Simulation summary

Task: estimate the DFT (LDA) result for hexagonal MnCoGe.
Answer: average volume per atom 11.4 Å^3/atom

Q: What does OFR2 give for scandium titanium nitride (ScTi3N4) (space group Pm-3m) (on the lattice of ScHf3N4)?
A: The calculated bandgap energy is 0.00 eV.

Task: estimate the DFT-r2SCAN result for potassium thallium lead chloride (KTlPb2Cl6) (space group R3) (+2% biaxial strain in the (10-10) plane).
Answer: average volume per atom 33.9 Å^3/atom

Task: estimate the DFT-PBEsol result for strontium hafnium zirconium phosphide (Sr2HfZrP4) (space group P2/m).
Answer: average volume per atom 22.0 Å^3/atom

Task: estimate the RPA@r²SCAN result for GaAsO4 (space group Cmmm).
Answer: E_f -1.72 eV/atom
In the lab, GaAsO4 (P3121) shows a formation enthalpy of -240.6 kcal/mol, or -1.739 eV/atom (298 K).

Task: estimate the DFT-PBEsol result for Y2CN2O2 (space group P-3m1) (-1.5% biaxial strain in the (0001) plane).
Answer: strain energy per atom 4.551 meV/atom and average in-plane stress (tensile positive) -3.530 GPa

Q: What does DFT-HSE06 give for RaSrSeTe (space group R3m) (on the lattice of BaSrSeTe)?
A: The calculated direct gap Eg,dir is 2.972 eV.

Q: What does DD-r²SCANH give for In2Ga2SSe3 (space group Pm)?
A: The calculated direct gap Eg,dir is 1.852 eV.

Task: estimate the DFT-HSE06 result for titanium molybdenum silicide (TiMo5Si4) (space group P4/mmm).
Answer: E_f -0.11 eV/atom

Task: estimate the AM05 result for beta-Nb2C (space group P-31m).
Answer: electronic DOS in a window of about ±0.2 eV centered on the Fermi energy 0.468 states/eV per atom

Q: What does DFT-r2SCAN give for intermetallic Pd5IrAg2 (space group P2/m)?
A: The mean Ir-site bond distance (CN = 12) is 2.755 Å.

Task: estimate the DFT-HSE06 result for intermetallic TaMoIr10 (space group C2/m).
Answer: electronic DOS in a window of about ±0.4 eV centered on the Fermi energy 0.465 states/eV per atom and mixing enthalpy with respect to Cmmm MoIr5 and Cmmm TaIr5 0.069 meV/atom

Q: What does DFT-PBEsol give for yttrium zirconium nitride (YZr3N4) (space group Pm-3m)?
A: The EPC constant λ is 0.598 and the conduction-electron mean free path at 300 K is 6.555 nm.

Task: estimate the DFT (LDA) result for copper phosphide (Cu3P2) (space group P-4m2) (remark: doubtful: it includes the strain energy of another functional's geometry).
Answer: E_f 0.04 eV/atom

Task: estimate the DFT-PBEsol result for intermetallic Ti3Sn (space group Pm-3m) (+0.8% biaxial strain in the (001) plane).
Answer: lowest optical phonon frequency at Γ (imaginary shown as negative) 160.2 cm⁻¹

Q: What does r²SCAN-L give for CuGeAsSe (space group R3m) (remark: doubtful: it includes the strain energy of another functional's geometry)?
A: The E_f is -0.16 eV/atom.